SiO2(101) (α-cristobalite, single SiOH: 4.9 nm⁻²), C atom (in a molecule with no bond to the surface; bonded to N and 3 C) of intact adsorbed tBuNHNH2, coverage 0.61 per nm²
functional: r2SCAN ΔSCF on r2SCAN+rVV10 geometries
remark: not checked against measurements
core-level C 1s binding-energy shift (relative to C bonded to N and 3 C in gaseous tBuNHNH2): 0.82 eV
initial-state part of the C 1s shift (relative to C bonded to N and 3 C in gaseous tBuNHNH2): 1.39 eV
final-state (screening) part of the C 1s shift (relative to C bonded to N and 3 C in gaseous tBuNHNH2): -0.57 eV

bare, unpassivated (-111) surface of the monoclinic polymorph of ZrO2, C atom (in C2H6N; bonded to 3 H and N; C-N 1.43 Å) of the adsorbed product of the step Hf(NMe2)3* → Hf(NMe2)2* + NMe2* (earlier: Hf(NMe2)4 dissociates at its bond to NMe2), coverage 0.75 per nm²
functional: HSE06 ΔSCF on r2SCAN+rVV10 geometries
remark: not checked against measurements; the product may have lower forms
core-level C 1s binding-energy shift (relative to C bonded to 3 H and N in gaseous Hf(NMe2)4, a mean over 8 such atoms): 0.20 eV

pristine surface of amorphous InGaZnO4, C atom (in C6H18N3Si; bonded to 3 H and N; C-N 1.45 Å; one of 5 alike) of reacted SiH(NMe2)3 (split into C6H18N3Si (on O and Zn) and H (on Ga)), coverage 0.86 per nm²
functional: PBEsol ΔSCF on r2SCAN+rVV10 geometries
remark: not checked against measurements; one small patch, and a learned potential made the glass; other products may be lower
core-level C 1s binding-energy shift (relative to C bonded to 3 H and N in gaseous SiH(NMe2)3): 0.60 eV

pristine surface of amorphous Al2O3, C atom (bonded to 3 H and C) of intact adsorbed EtOH, coverage 0.90 per nm²
functional: HSE06 ΔSCF on r2SCAN+rVV10 geometries
remark: not checked against measurements; one small patch, and a learned potential made the glass; at best metastable, as a reacted form is lower
core-level C 1s binding-energy shift (relative to C bonded to 3 H and C in gaseous EtOH): 0.51 eV

clean c-TaN(100) with a distorted structure, C atom (bonded to 3 H and N; one of 2 alike) of intact adsorbed HNMe2, coverage 0.65 per nm²
functional: RPBE ΔSCF on r2SCAN+rVV10 geometries
remark: not checked against measurements; the thin slab distorts; the surface is metastable, as it has a lower form; the slab is probably too thin, so it may be 0.4 eV off
core-level C 1s binding-energy shift (relative to C bonded to 3 H and N in gaseous HNMe2, after adding the adsorbate-free surface's work function): -1.29 eV

clean (0001) surface of ruthenium, C atom (in C6H5S; bonded to H and 2 C, and to Ru of the surface; C-C 1.44 Å, C-surface Ru 2.18 Å; one of 2 alike) of reacted PhSH (split into C6H5S (on Ru) and H (on Ru)), coverage 0.99 per nm²
functional: PBEsol ΔSCF on r2SCAN+rVV10 geometries
remark: not checked against measurements; other products may be lower
core-level C 1s binding-energy shift (relative to C bonded to H and 2 C in gaseous PhSH, C-C 1.39 Å, the higher in binding energy of 2 such, after adding the adsorbate-free surface's work function): -0.97 eV

bare Mo(110), C atom (bonded to H and 2 C, and to 2 Mo of the surface) of intact adsorbed 2,2,6,6-tetramethyl-3,5-heptanedione (enol), coverage 0.65 per nm²
functional: r2SCAN ΔSCF on r2SCAN+rVV10 geometries
remark: not checked against measurements
core-level C 1s binding-energy shift (relative to C bonded to H and 2 C in gaseous Hthd, after adding the adsorbate-free surface's work function): -0.83 eV
initial-state part of the C 1s shift (relative to C bonded to H and 2 C in gaseous Hthd, after adding the adsorbate-free surface's work function): 1.89 eV
final-state (screening) part of the C 1s shift (relative to C bonded to H and 2 C in gaseous Hthd, after adding the adsorbate-free surface's work function): -2.72 eV

SiO2/4H-SiC(11-20) structure after nitridation, C atom (bonded to 1 C at 1.65 Å and 3 Si at 1.91 to 1.95 Å; bonded to the added C; 5.5 Å into the 4H-SiC from the interface) at C on Si's site (charge 0; 6.8 Å into the 4H-SiC from the interface) in a stack
functional: HSE06 ΔSCF
remark: atoms' shifts narrowly missed their lab check; one small model of the interface
core-level C 1s binding-energy shift (relative to the same atom without the defect): 0.69 eV

(-111)-oriented monoclinic HfO2 with a hydroxylated surface holding 2.3 terminal OH, 2.3 bridged OH and 2.3 H2O per square nanometre, C atom (bonded to O and 2 C; one of 2 alike) of intact adsorbed acetylacetone (enol), coverage 0.76 per nm²
functional: HSE06 ΔSCF on r2SCAN+rVV10 geometries
remark: not checked against measurements; at best metastable, as a reacted form is lower; less sure, as electrons probably drifted into a level that the hole pulls down
core-level C 1s binding-energy shift (relative to C bonded to O and 2 C in gaseous Hacac, C-O 1.25 Å, C-C 1.43 to 1.50 Å): 0.12 eV

Ir(111) slab with a p(2×2) array of O adatoms in threefold fcc positions (¼ monolayer), C atom (bonded to 3 H and C) of intact adsorbed (1,5-cyclooctadiene)(ethylcyclopentadienyl)iridium, coverage 0.98 per nm²
functional: r2SCAN ΔSCF on r2SCAN+rVV10 geometries
remark: not checked against measurements; the hole is probably overscreened in this small cell
core-level C 1s binding-energy shift (relative to C bonded to 3 H and C in gaseous Ir(EtCp)(cod), after adding the adsorbate-free surface's work function): 0.29 eV
final-state (screening) part of the C 1s shift (relative to C bonded to 3 H and C in gaseous Ir(EtCp)(cod), after adding the adsorbate-free surface's work function): -1.34 eV

zinc-blende ZnS(110) surface with one H2S for every top-layer Zn, a third of them dissociated into SH and H, C atom (in C2H6Al; bonded to 3 H and Al; one of 2 alike) of the adsorbed product of the step S-H* + AlMe3 → S-AlMe2* + CH4, coverage 0.82 per nm²
functional: HSE06 ΔSCF on r2SCAN+rVV10 geometries
remark: not checked against measurements; the surface is metastable, as it has a lower form; the product may have lower forms
core-level C 1s binding-energy shift (relative to C bonded to 3 H and Al in gaseous AlMe3): -1.37 eV

pristine RuAl(110), C atom (in C14H17Ru; bonded to H and 2 C, and to Ru of the surface) of reacted Ru(EtCp)2 (split into C14H17Ru (on Al and Ru) and H (on Ru)), coverage 1.00 per nm²
functional: PBEsol ΔSCF on r2SCAN+rVV10 geometries
remark: not checked against measurements; other products may be lower
core-level C 1s binding-energy shift (relative to C bonded to H, 2 C and Ru in gaseous Ru(EtCp)2, the higher in binding energy of 2 such, after adding the adsorbate-free surface's work function): -1.24 eV

clean (0001) surface of hexagonal La2O3, C atom (bonded to 3 H and Si; one of 3 alike) of intact adsorbed SiMe3Cl, coverage 0.83 per nm²
functional: r2SCAN ΔSCF on r2SCAN+rVV10 geometries
remark: not checked against measurements; at best metastable, as a reacted form is lower; a little less sure, as it converged slowly
core-level C 1s binding-energy shift (relative to C bonded to 3 H and Si in gaseous SiMe3Cl): -0.80 eV
final-state (screening) part of the C 1s shift (relative to C bonded to 3 H and Si in gaseous SiMe3Cl): -1.20 eV